First-principles data

r2SCAN + spin-orbit coupling predicts that silver sulphate (I4̄2m, no. 121) has a undoped carriers of each sign (900 K) of 1.9e+16 per cm³.
r2SCAN + spin-orbit coupling gives TiBe (Pm3̄m, no. 221) (remark: The undoped crystal's own electrons and holes change the coefficient by 10 μV/K or more up to 10²¹ per cm³ at 300 K, up to 10²¹ at 600 K and up to 10²¹ at 900 K, and the second set's often at heavier doping and lower temperature too. Those values hang on the overlap, and on giving electrons and holes the same relaxation time. HSE06 gives these bands no gap) a undoped carriers of each sign (300 K) of 9.9e+20 per cm³, a undoped carriers of each sign (600 K) of 1.2e+21 per cm³ and a undoped carriers of each sign (900 K) of 1.5e+21 per cm³.
HSE06 + spin-orbit coupling gives Mo₃Se₄S₂ (P3m1, no. 156) a undoped carriers of each sign (600 K) of 3.4e+16 per cm³ and a undoped carriers of each sign (900 K) of 8.4e+17 per cm³.
r2SCAN + spin-orbit coupling gives potassium tetrachloropalladate (P4/mmm, no. 123) a undoped carriers of each sign (900 K) of 2.7e+16 per cm³.
r2SCAN + spin-orbit coupling predicts that AgPdO₂ (P2/m, no. 10) (remark: The undoped crystal's own electrons and holes change the coefficient by 10 μV/K or more up to 10¹⁸ per cm³ at 300 K, up to 10²⁰ at 600 K and up to 10²¹ at 900 K, and the second set's often at heavier doping and lower temperature too. Those values, of which some even have their sign reversed, hang on the gap, and on giving electrons and holes the same relaxation time. r2SCAN usually makes a gap too narrow. HSE06 gives these bands a gap of 1.23 eV) has a undoped carriers of each sign (300 K) of 5.6e+17 per cm³, a undoped carriers of each sign (600 K) of 1.9e+19 per cm³ and a undoped carriers of each sign (900 K) of 8e+19 per cm³.
r2SCAN + spin-orbit coupling gives Bi3InSn2Se8 (C2/m) (remark: The undoped crystal's own electrons and holes change the coefficient by 10 μV/K or more up to 10²⁰ per cm³ at 300 K, up to 10²⁰ at 600 K and up to 10²¹ at 900 K, and the second set's often at heavier doping and lower temperature too. Those values, of which some even have their sign reversed, hang on the gap, and on giving electrons and holes the same relaxation time. r2SCAN usually makes a gap too narrow. HSE06 gives these bands a gap of 0.08 eV) a undoped carriers of each sign (300 K) of 7.4e+18 per cm³, a undoped carriers of each sign (600 K) of 2.8e+19 per cm³ and a undoped carriers of each sign (900 K) of 5.7e+19 per cm³.
HSE06 + spin-orbit coupling predicts that Bi3O3S (R-3) has a undoped carriers of each sign (300 K) of 4.6e+20 per cm³, a undoped carriers of each sign (600 K) of 6.1e+20 per cm³ and a undoped carriers of each sign (900 K) of 7.9e+20 per cm³.
HSE06 + spin-orbit coupling predicts that Ba₂GaSnAs (P2₁/m, no. 11) has a undoped carriers of each sign (300 K) of 2.4e+17 per cm³, a undoped carriers of each sign (600 K) of 5.9e+18 per cm³ and a undoped carriers of each sign (900 K) of 2.3e+19 per cm³.
r2SCAN + spin-orbit coupling predicts that Pb2PdCl6 (P21/c) has a undoped carriers of each sign (900 K) of 9.2e+16 per cm³.
r2SCAN + spin-orbit coupling predicts that Mg₃Ta₆O₁₁ (P3̄m1, no. 164) (remark: The undoped crystal's own electrons and holes change the coefficient by 10 μV/K or more up to 10¹⁹ per cm³ at 600 K and up to 10²⁰ at 900 K, and the second set's often at heavier doping and lower temperature too. Those values, of which some even have their sign reversed, hang on the gap, and on giving electrons and holes the same relaxation time. r2SCAN usually makes a gap too narrow. HSE06 gives these bands a gap of 1.17 eV) has a undoped carriers of each sign (300 K) of 4.7e+15 per cm³, a undoped carriers of each sign (600 K) of 2e+18 per cm³ and a undoped carriers of each sign (900 K) of 2e+19 per cm³.
HSE06 + spin-orbit coupling gives In₄Se₃S (P6₃mc, no. 186) a undoped carriers of each sign (900 K) of 8.7e+15 per cm³.
r2SCAN + spin-orbit coupling gives LiGaRh₄O₈ (F4̄3m, no. 216) (remark: The undoped crystal's own electrons and holes change the coefficient by 10 μV/K or more up to 10¹⁹ per cm³ at 900 K, and the second set's often at heavier doping and lower temperature too. Those values, of which some even have their sign reversed, hang on the gap, and on giving electrons and holes the same relaxation time. r2SCAN usually makes a gap too narrow. HSE06 gives these bands a gap of 2.67 eV; The holes are so heavy that they may hop rather than move in bands, which the calculation assumes) a undoped carriers of each sign (900 K) of 4.8e+17 per cm³.
r2SCAN + spin-orbit coupling predicts that cubic antiperovskite Ca₃GeO (Pm3̄m, no. 221) (remark: The undoped crystal's own electrons and holes change the coefficient by 10 μV/K or more up to 10¹⁹ per cm³ at 600 K and up to 10¹⁹ at 900 K, and the second set's often at heavier doping and lower temperature too. Those values hang on the gap, and on giving electrons and holes the same relaxation time. r2SCAN usually makes a gap too narrow. HSE06 gives these bands a gap of 0.44 eV) has a undoped carriers of each sign (300 K) of 7.3e+16 per cm³, a undoped carriers of each sign (600 K) of 1.7e+18 per cm³ and a undoped carriers of each sign (900 K) of 7.5e+18 per cm³.
r2SCAN + spin-orbit coupling gives cubic magnesium stannide (remark: The undoped crystal's own electrons and holes change the coefficient by 10 μV/K or more up to 10¹⁹ per cm³ at 300 K, up to 10²⁰ at 600 K and up to 10²⁰ at 900 K, and the second set's often at heavier doping and lower temperature too. Those values, of which some even have their sign reversed, hang on the gap, and on giving electrons and holes the same relaxation time. r2SCAN usually makes a gap too narrow. HSE06 gives these bands a gap of 0.03 eV) a undoped carriers of each sign (300 K) of 4.2e+18 per cm³, a undoped carriers of each sign (600 K) of 2e+19 per cm³ and a undoped carriers of each sign (900 K) of 5e+19 per cm³.
r2SCAN + spin-orbit coupling gives Lu₂Ta₂O₇ (Fd3̄m, no. 227) (remark: The undoped crystal's own electrons and holes change the coefficient by 10 μV/K or more up to 10²⁰ per cm³ at 300 K, up to 10²¹ at 600 K and up to 10²¹ at 900 K, and the second set's often at heavier doping and lower temperature too. Those values hang on the overlap, and on giving electrons and holes the same relaxation time. r2SCAN can close a real gap. HSE06 gives these bands no gap) a undoped carriers of each sign (300 K) of 2e+20 per cm³, a undoped carriers of each sign (600 K) of 3.4e+20 per cm³ and a undoped carriers of each sign (900 K) of 5.2e+20 per cm³.
HSE06 + spin-orbit coupling gives Ga₄SnSb₂Te (I4̄2m, no. 121) a undoped carriers of each sign (600 K) of 1.5e+16 per cm³ and a undoped carriers of each sign (900 K) of 3.4e+17 per cm³.